Calculated properties

We ran r²SCAN on a neutral Cu interstitial in MnS2O6F2 in P-3 (33-atom cell, from the pure elements) (remark: doubtful: it includes the strain energy of another functional's geometry) and found that its formation energy is 2.18 eV.

We ran PBEsol on ZrFe4Ge2 in P4_2/mnm and found that its elastic constant C13 is 154.6 GPa, its elastic constant C33 is 302.6 GPa, its elastic constant C44 is 124.2 GPa, its highest zone-centre vibration of the computed cell is 356.3 cm⁻¹, its largest spin moment on one atom is 1.002 μB and its Poisson's ratio (Hill average) is 0.300.

We ran PBEsol on the point defect Vac_Ni⁰ (site 2 of 5) in Ni5Cu7 in Pmm2 (48-atom simulation cell) and found that its density of states within about 0.4 eV of the Fermi level is 0.990 states/eV per atom, its spin polarisation near the Fermi level is -21.18 %, its net spin moment of the cell is 4.394 μB and its largest spin moment on one atom is 0.392 μB.

We ran PBEsol on the RhCu3 (100) surface in I4/mmm (7.3 Å thick film) and found that its work function is 4.88 eV.

When the VBiO3 (100) surface in Pnma (5.6 Å thick film) is calculated with r²SCAN+rVV10, the electron affinity is 3.63 eV.

We ran r²SCAN on the point defect Vac_Ba⁰ in Ba2TaAs3 in Cmcm (24-atom simulation cell) and found that its mean outward shift of the defect site's first shell of neighbours is -0.059 Å and its largest shift of a host atom is 0.447 Å.

When YIrBi in P-62m is calculated with PBEsol, the bulk modulus is 119 GPa.

When the point defect Vac_N⁰ (site 3 of 4) in Zr8CN7 in P4/mmm (32-atom simulation cell) is calculated with HISS, the density of states within about 0.4 eV of the Fermi level is 0.261 states/eV per atom.

We ran HSE06 on the point defect Vac_Ba⁰ in Ba2AuAg3Sn4 in P-4m2 (supercell size: 30 atoms, reference: pure elements) (remark: doubtful: it includes the strain energy of another functional's geometry) and found that its formation energy is 3.78 eV.

When the point defect Vac_Pt⁰ (site 1 of 3) in Y2RhPt5 in Pbam (32-atom simulation cell) is calculated with r²SCAN, the mean outward shift of the defect site's first shell of neighbours is -0.022 Å and the largest shift of a host atom is 0.164 Å.

When the point defect Vac_Si⁰ (site 1 of 2) in SnSi2Ge3 in P-4m2 (24-atom simulation cell) is calculated with r²SCAN, the mean outward shift of the defect site's first shell of neighbours is -0.046 Å and the largest shift of a host atom is 0.090 Å.

We ran PBEsol on the point defect Sc_Nb in Zr4NbAu3 in P4/mmm (1 in every 4 substituted) and found that its density of states within about 0.4 eV of the Fermi level is 1.148 states/eV per atom.

When L10 CoNi is calculated with MEAM (force field), the volume is 11.0 Å³/atom.

We ran PBEsol on Ti2TaMo6 in C2/m and found that its volume is 15.6 Å³/atom.

When SnSi3S4Te4 in P1 is calculated with rev-vdW-DF2, the mean electron effective mass is 1.11 m_e.

We ran HSE06 on the point defect Br_O (site 4 of 6) in TaNbO5 in P2/m (1 in every 20 substituted) and found that its calculated widest gap near the Fermi level is 3.296 eV and its calculated gap between filled and empty levels is 0.000 eV.

We ran PBEsol on a thin (001)-oriented layer of AuIn (thickness ~13 Å, Sn replacing the outermost In atoms) and found that its mean distance to the nearest neighbour is 2.799 Å, its height between the outermost atoms is 10.75 Å and its distance from a replaced site to the nearest atom of the rest of the film is 2.815 Å.

When TiMoGe2Si2 in F222 is calculated with r²SCAN, the density of states within about 0.4 eV of the Fermi level is 0.351 states/eV per atom, the shear modulus (Hill average) is 111.4 GPa, the Young's modulus (Hill average) is 269.2 GPa, the Poisson's ratio (Hill average) is 0.208, the longitudinal speed of sound in a polycrystal is 6.789 km/s and the transverse speed of sound in a polycrystal is 4.121 km/s.

When the point defect Vac_Ag⁰ (site 1 of 3) in RbAg3Br6 in P1 (supercell size: 30 atoms, reference: pure elements) is calculated with PBEsol, the formation energy is 1.16 eV.

When CoCl3 in R-3 is calculated with r²SCAN+rVV10, the volume is 19.8 Å³/atom.

When the point defect Ta_i⁰ in NaTaN2 in I-42d (32-atom simulation cell) is calculated with r²SCAN, the largest shift of a host atom is 1.052 Å.

We ran HSE06 on the PtCu6 (101) surface in I4/mmm (8.0 Å thick film) and found that its calculated band gap is 0.00 eV.

When the point defect Vac_Si⁰ (next to 4 Co, 1 Pd and 4 Pt) in Co2PtPdSi2 in P4mm (supercell size: 24 atoms, reference: pure elements) is calculated with optPBE-vdW, the formation energy is 2.76 eV.

When Ga substituting for B (7-fold site) in FeB4 in P63/mmc (1 in 32) is calculated with PBEsol, the lattice constant a is 2.896 Å, the lattice constant c is 10.05 Å, the mean distance from the doped site to its 7 nearest neighbours is 2.119 Å and the change in volume per atom is 4.014 %.

When the (100) surface of Pd5Au4Ag2 in P-1 (4.8 Å film) is calculated with r²SCAN, the mean distance to the nearest neighbour is 2.648 Å, the distance between the film's outermost nuclei is 3.963 Å and the shortest distance between two atoms is 2.632 Å.

We ran PBEsol on the (110) surface of V2Mo in I4/mmm (6.4 Å film) and found that its surface energy is 2.91 J/m2.

We ran HISS on the FeCo2 (001) surface in C2/m (7.9 Å thick film) (remark: doubtful: it includes the strain energy of another functional's geometry) and found that its surface energy is 2.56 J/m2.

We ran SCAN+rVV10 on Nb4Te3SeS4 in Pm and found that its density of states within about 0.4 eV of the Fermi level is 0.741 states/eV per atom.

When B6Sb in R-3m is calculated with PBEsol, the formation energy is 0.03 eV/atom.

We ran vdW-DF-cx on Pb4SnS3Se2 in Cm (remark: doubtful: it includes the strain energy of another functional's geometry) and found that its formation energy is -0.65 eV/atom.

When NaAuO2 in Cmcm is calculated with GW (G0W0@r²SCAN), the calculated widest gap near the Fermi level is 3.121 eV and the calculated gap between filled and empty levels is 3.121 eV.

When the point defect Vac_Zn⁰ (site 1 of 5) in CdHgZn5Te7 in R3m (42-atom simulation cell) is calculated with PBEsol+D3 (remark: doubtful), the calculated widest gap near the Fermi level is 0.416 eV.